First-principles data

| compound | space group | method | electronic permittivity by r2SCAN |
|---|---|---|---|
| Ba3Sc2O6 | I4/mmm, #139 | r2SCAN | 3.99 |
| SbPS4 (antimony thiophosphate) | C2, #5 | r2SCAN | 7.47 |
| AlAsO3 | R-3 | r2SCAN | 3.16 |
| Sr7Al6HfO18 | R-3, #148 | r2SCAN | 3.17 |